## NiAs-type cobalt(II) sulfide
DFT-r2SCAN results
magnetization M: 0.00 Bohr magnetons per atom

## CoGeTeO6 (space group P-31c)
r2SCAN+U results
magnetization M: 0.00 Bohr magnetons per atom

## NaFe(SO4)F·2H2O (space group P2_1/m)
r2SCAN+U results
magnetization M: 0.00 Bohr magnetons per atom

## CaNiOTe (space group P2_1/m)
DFT-r2SCAN results
magnetization M: 0.00 Bohr magnetons per atom

## BaCuSi2O6 (space group I4/mmm)
DFT-r2SCAN results
magnetization M: 0.00 Bohr magnetons per atom

## FePO4·H2O (space group C2/c)
r2SCAN+U results
magnetization M: 0.00 Bohr magnetons per atom

## iron(II) titanate (space group Cc)
r2SCAN+U results
magnetization M: 0.00 Bohr magnetons per atom

## Ba2MgIrO6 (space group Fm-3m)
DFT-r2SCAN results
magnetization M: 0.00 Bohr magnetons per atom